Simulation summary

CCSD(T)//ωB97X-D3(BJ) run on gas-phase dissociative electron attachment e⁻ + SbH(tBu)2 → SbH(tBu)⁻ + tBu (remark: not checked against measurements) finished: thermochemical threshold energy at 0 K = 0.81 eV
ωB97M-V//ωB97X-D3(BJ) run on gas-phase dissociative ionization e⁻ + SeCl(NHtBu) → SeCl⁺ + NHtBu + 2 e⁻ (remark: not checked against measurements) finished: thermochemical threshold energy at 0 K = 11.84 eV
B2GP-PLYP-D3(BJ)//ωB97X-D3(BJ) run on the gas-phase ion-pair formation e⁻ + As(NMe2)3 → As(NMe2)2⁻ + NMe2⁺ (rearranged) + e⁻ (remark: not checked against measurements) finished: thermochemical threshold energy at 0 K = 7.39 eV
r²SCAN-D4//ωB97X-D3(BJ) run on the gas-phase ion-pair formation e⁻ + LaCl2(OEt) → LaCl(OEt)⁺ + Cl⁻ + e⁻ (remark: not checked against measurements) finished: thermochemical threshold energy at 0 K = 6.94 eV
B2GP-PLYP-D3(BJ)//ωB97X-D3(BJ) run on gas-phase dissociative ionization e⁻ + GaMe2(iPr-amd) → GaMe2⁺ + iPr-amd + 2 e⁻, iPr-amd: N,N'-diisopropylacetamidinato (remark: not checked against measurements) finished: thermochemical threshold energy at 0 K = 10.37 eV
r²SCAN-D4//ωB97X-D3(BJ) run on gas-phase ion-pair formation e⁻ + Co(EtCp)(OH) → Co(EtCp)⁺ + OH⁻ + e⁻ (remark: not checked against measurements) finished: thermochemical threshold energy at 0 K = 9.11 eV
CCSD(T)//ωB97X-D3(BJ) run on the gas-phase dissociative ionization e⁻ + ScCl3(NHMe2) → ScCl3⁺ + HNMe2 + 2 e⁻ (remark: not checked against measurements) finished: thermochemical threshold energy at 0 K = 13.02 eV
CCSD(T)//ωB97X-D3(BJ) run on the gas-phase dissociative ionization e⁻ + PCl2(OtBu) → PCl(OtBu) + Cl⁺ + 2 e⁻ (remark: not checked against measurements) finished: thermochemical threshold energy at 0 K = 16.33 eV
r²SCAN-D4//ωB97X-D3(BJ) run on gas-phase ion-pair formation e⁻ + Co(tBu-dad)2 → Co(tBu-dad)⁺ + tBu-dad⁻ + e⁻, tBu-dad: 1,4-di-tert-butyl-1,4-diazabutadiene (remark: not checked against measurements) finished: thermochemical threshold energy at 0 K = 8.57 eV
PBE0-D3(BJ)//ωB97X-D3(BJ) run on the gas-phase dissociative ionization e⁻ + ZrCl3(NiPr2) → ZrCl3⁺ + NiPr2 + 2 e⁻ (remark: not checked against measurements) finished: thermochemical threshold energy at 0 K = 11.69 eV
B2GP-PLYP-D3(BJ)//ωB97X-D3(BJ) run on the gas-phase ion-pair formation e⁻ + InCl2(hmds) → InCl2⁻ + hmds⁺ (rearranged) + e⁻, hmds: bis(trimethylsilyl)amido (remark: not checked against measurements) finished: thermochemical threshold energy at 0 K = 5.68 eV
r²SCAN-D4//ωB97X-D3(BJ) run on gas-phase ion-pair formation e⁻ + Sc(NH2)(OEt)2 → Sc(NH2)(OEt)⁺ + OEt⁻ + e⁻ (remark: not checked against measurements) finished: thermochemical threshold energy at 0 K = 8.84 eV
B2GP-PLYP-D3(BJ)//ωB97X-D3(BJ) run on gas-phase dissociative ionization e⁻ + SiF3(iPr-amd) → SiF2(iPr-amd) + F⁺ + 2 e⁻, iPr-amd: N,N'-diisopropylacetamidinato (remark: not checked against measurements) finished: thermochemical threshold energy at 0 K = 24.25 eV
CCSD(T)//ωB97X-D3(BJ) run on gas-phase dissociative ionization e⁻ + GeH(OMe)3 → Ge(OMe)3⁺ + H + 2 e⁻ (remark: not checked against measurements) finished: thermochemical threshold energy at 0 K = 10.54 eV
ωB97M-V//ωB97X-D3(BJ) run on the gas-phase dissociative electron attachment e⁻ + S(OtBu)2 → S(OtBu)⁻ + OtBu (remark: not checked against measurements) finished: thermochemical threshold energy at 0 K = 1.19 eV
ωB97M-V//ωB97X-D3(BJ) run on electron-impact ion-pair formation from gas-phase SnCl₃(NiPr₂) yielding SnCl₃⁻ and rearranged NiPr₂⁺ (remark: not checked against measurements) finished: thermochemical threshold energy at 0 K = 3.05 eV
B2GP-PLYP-D3(BJ)//ωB97X-D3(BJ) run on gas-phase dissociative ionization e⁻ + BMe2(OPh) → BMe2⁺ + OPh + 2 e⁻ (remark: not checked against measurements; spin-contaminated) finished: thermochemical threshold energy at 0 K = 11.20 eV
CCSD(T)//ωB97X-D3(BJ) run on the gas-phase dissociative electron attachment e⁻ + BMe3(SMe2) → BMe2(SMe2)⁻ (as loosely held pieces) + CH3 (remark: not checked against measurements) finished: thermochemical threshold energy at 0 K = 2.65 eV
PBE0-D3(BJ)//ωB97X-D3(BJ) run on gas-phase dissociative electron attachment e⁻ + NbF5(PMe3) → NbF4(PMe3) + F⁻ (remark: not checked against measurements) finished: thermochemical threshold energy at 0 K = 2.02 eV
B2GP-PLYP-D3(BJ)//ωB97X-D3(BJ) run on the gas-phase ion-pair formation e⁻ + MnCp(CO)2(NCMe) → Mn(CO)2(NCMe)⁺ (rearranged) + Cp⁻ + e⁻, NCMe: acetonitrile (remark: not checked against measurements; spin-contaminated) finished: thermochemical threshold energy at 0 K = 8.82 eV
CCSD(T)//ωB97X-D3(BJ) run on gas-phase dissociative electron attachment e⁻ + Sc(NH2)(OEt)2 → Sc(NH2)(OEt)⁻ + OEt (remark: not checked against measurements; a structure keeps a stray imaginary mode) finished: thermochemical threshold energy at 0 K = 4.34 eV
CCSD(T)//ωB97X-D3(BJ) run on gas-phase dissociative electron attachment e⁻ + Y(NH2)(NMe2)2 → Y(NH2)(NMe2) + NMe2⁻ (remark: not checked against measurements) finished: thermochemical threshold energy at 0 K = 3.13 eV
B2GP-PLYP-D3(BJ)//ωB97X-D3(BJ) run on the gas-phase dissociative ionization e⁻ + SeH(NEt2) → SeH + NEt2⁺ (rearranged) + 2 e⁻ (remark: not checked against measurements) finished: thermochemical threshold energy at 0 K = 7.05 eV
r²SCAN-D4//ωB97X-D3(BJ) run on gas-phase dissociative electron attachment e⁻ + AsH2(hmds) → AsH(hmds) + H⁻, hmds: bis(trimethylsilyl)amido (remark: not checked against measurements) finished: thermochemical threshold energy at 0 K = 2.06 eV
CCSD(T)//ωB97X-D3(BJ) run on the gas-phase dissociative ionization e⁻ + AlCl3(PMe3) → AlCl2(PMe3)⁺ + Cl + 2 e⁻ (remark: not checked against measurements) finished: thermochemical threshold energy at 0 K = 10.93 eV
CCSD(T)//ωB97X-D3(BJ) run on gas-phase dissociative electron attachment e⁻ + Ta(NEt)Br3 → TaBr3 + NEt⁻ (remark: not checked against measurements; a ground state's spin is unsure; spin-contaminated) finished: thermochemical threshold energy at 0 K = 6.27 eV
r²SCAN-D4//ωB97X-D3(BJ) run on gas-phase dissociative ionization e⁻ + Sn(SMe)4 → Sn(SMe)3 + SMe⁺ (rearranged) + 2 e⁻ (remark: not checked against measurements) finished: thermochemical threshold energy at 0 K = 10.58 eV
r²SCAN-D4//ωB97X-D3(BJ) run on gas-phase ion-pair formation e⁻ + MnCp(CO)(PH3) → Mn(CO)(PH3)⁺ + Cp⁻ + e⁻ (remark: not checked against measurements; a ground state's spin is unsure) finished: thermochemical threshold energy at 0 K = 8.03 eV
PBE0-D3(BJ)//ωB97X-D3(BJ) run on gas-phase dissociative electron attachment e⁻ + TeH(OtBu) → Te(OtBu) + H⁻ (remark: not checked against measurements) finished: thermochemical threshold energy at 0 K = 1.94 eV
B2GP-PLYP-D3(BJ)//ωB97X-D3(BJ) run on the gas-phase dissociative ionization e⁻ + V(tBu)Cl3 → V(tBu)Cl2 + Cl⁺ + 2 e⁻ (remark: not checked against measurements; spin-contaminated) finished: thermochemical threshold energy at 0 K = 16.19 eV
ωB97M-V//ωB97X-D3(BJ) run on the gas-phase dissociative ionization e⁻ + Nb(tBu)F4 → Nb(tBu)F3 + F⁺ + 2 e⁻ (remark: not checked against measurements) finished: thermochemical threshold energy at 0 K = 22.72 eV
CCSD(T)//ωB97X-D3(BJ) run on gas-phase ion-pair formation e⁻ + Rh(CO)(PMe3) → Rh(PMe3)⁻ + CO⁺ + e⁻ (remark: not checked against measurements) finished: thermochemical threshold energy at 0 K = 15.20 eV